Computed values

compound  functional  r_Pt–H (new bond in product 1) [Å]  Mayer bond order (MBO) of the newly formed Pt–H bond in the first product  Hirshfeld charge of Pt in the first product [e]  newly formed Al–C bond distance in product 2 [Å]  Al-C Mayer BO (bond formed, product 2)  net charge on Al in the second product from Hirshfeld population analysis [e]
the gas-phase ligand exchange PtH(CH3)(CO)2 + AlH3 → PtH2(CO)2 + AlH2(CH3)  ωB97X-D3(BJ)  1.60  0.85  0.11  1.95  1.07  0.52